{"compound": "Ag8Al", "space_group": "I4/mmm", "system": "(301) surface", "method": "r2SCAN meta-GGA", "E_ads of H₂O (r2SCAN) [eV]": -0.34, "E_ads of NH₃ (r2SCAN) [eV]": -0.65, "adsorption energy of H₂O relative to that of NH₃ at the r²SCAN level [eV]": 0.306}